First-principles data

(101) surface of α-cristobalite SiO₂ with a single-silanol density of 4.9 nm⁻², Al atom (in CH6AlN2; bonded to N and C, and to 2 O of the surface) of the adsorbed product of the step O-AlMe2* + N2H4 → O-AlMe(NHNH2)* + CH4 (earlier: AlMe3 monomer binds at O-H and loses Me as CH4), areal coverage of 0.61 per square nanometer by r²SCAN+rVV10 (remark: the product may have lower forms) -> Al–N bond length 1.88 angstrom, Al–C bond length 1.94 angstrom, min. Al-O bond length (to surface) 1.73 angstrom, d_max(Al–O) to the surface 1.90 angstrom, vertical offset Δz from the highest non-H atom of the pre-adsorption surface 0.8 angstrom